DFT results

Calculations on FeNa2O4 in Cmcm, #63 with PBE0 yield a net magnetization of 0.29 Bohr magnetons per atom.
With hybrid DFT (HSE06), we obtain for AgNiCo3Nb in Cm, #8 (Cm site ordering, fraction of unlike pairs = 42%) (remark: doubtful) a net magnetization of 0.88 Bohr magnetons per atom.